Simulation summary

hybrid DFT (HSE06) gives defect complex of C_O and H near the interface of amorphous Al2O3 on amorphous In3GaZn2O8 (a-In3GaZn2O8 side of interface 1, d = 2.3 Å) (remark: one site in one model; includes a wider rearrangement of the stack; an unsure charge correction; the passivant doesn't stay bonded at the defect; its depth differs with its charge; not checked against measurements) a binding energy (positive if bound) relative to interstitial H 5.3 Å into the amorphous In3GaZn2O8, Fermi level at the VBM of amorphous In3GaZn2O8 of -0.70 eV, a binding energy (positive if bound) relative to interstitial H 5.3 Å into the amorphous In3GaZn2O8, Fermi level at mid-gap of amorphous In3GaZn2O8 of -0.70 eV and a H dissociation energy to interstitial H 5.3 Å into a-In3GaZn2O8, E_F at the CBM of a-In3GaZn2O8 of -0.70 eV.